DFT results

## outward migration of atomic oxygen at the scandium-terminated (010) surface of ScSi, c < a < b setting, O overlayer of 5.2 nm⁻² (3/cell), least-bound adatom moving from its lowest-energy site at 2.15–4.3 Å depth to its lowest-energy site at ≤ 2.15 Å, the rest remaining on the surface
rev-vdW-DF2 results
remark: not checked against measurements; metastable, as a structure with a displaced host atom lies lower; rough, as the saddle is mainly a motion of other atoms; the saddle leads to a state with a displaced host atom
zero-point energy correction to the barrier: -0.02 eV
rate prefactor ν at 300 °C: 7.3e+12 s⁻¹

## N penetration into Mo(111), θ_N = 9.7 nm⁻² (5 atoms/cell), least-bound adatom, IS: lowest on-surface minimum, FS: lowest subsurface minimum at depth ≤ 2.15 Å, rest of the adlayer still adsorbed
rev-vdW-DF2 results
remark: not checked against measurements; the layer reconstructs the surface, and other reconstructions may be lower; a whole plane shifted sideways, so it may depend on the slab's size; rough, as the saddle is mainly a motion of other atoms; the saddle leads to a state with another adatom moved
zero-point energy correction to the barrier: -0.02 eV
rate prefactor ν at 300 °C: 5.9e+12 s⁻¹

## fluorine outdiffusion at silicon-terminated tetragonal MoSi2(112), F coverage 9.7 atoms/nm² (8 per cell), most weakly bound atom moving from its most stable subsurface site (depth ≤ 2.15 Å) to its most stable surface site, the rest staying adsorbed
rev-vdW-DF2 results
remark: not checked against measurements; a whole plane shifted sideways, so it may depend on the slab's size; a lower route may have been missed; rough, as the saddle is mainly a motion of other atoms
zero-point energy correction to the barrier: -0.02 eV
rate prefactor ν at 300 °C: 7e+12 s⁻¹